Formula	Space group	Method	Polycrystalline shear wave velocity [km s⁻¹]	Elastic Debye temperature θD [K]
ZrTiV2Co4Si4	Pm	MACE-MPA-0 (machine-learned potential)	3.703	522.9
In4Al4AsN7	P3m1	PET-OMat-S (machine-learned potential)	3.236	440.7
Pd6SiGe2	P3	MACE-MPA-0 (machine-learned potential)	2.060	279.1
Hg₂Zn₇S₃Te₆	Cm	Stillinger-Weber (force field)	2.079	233.0
Cd3AlGaSnO8	Cm	MACE-MPA-0 (machine-learned potential)	2.471	352.6
Al₁₂ZrHf₃	Amm2	MACE-MPA-0 (machine-learned potential)	3.734	478.9
Hf2MnAs2	Cm	SevenNet-l3i5 (machine-learned potential)	1.821	233.4
SnHfZn₂O₆	Cm	SevenNet-l3i5+D3(BJ) (machine-learned potential)	2.535	365.4
ZrHf₃Pb₄S₁₂	Pm	PET-OMAD-S+D3(BJ) (machine-learned potential)	1.958	232.4
In2AlGaP3As	Cm	PBE+D3(BJ)-ATM	2.910	337.2
Nb₃TaN₄	C2	SevenNet-0 (machine-learned potential)	3.880	579.4
Al₅In₂AsP₆	Cm	PET-MAD-S 1.6 (machine-learned potential)	3.480	409.8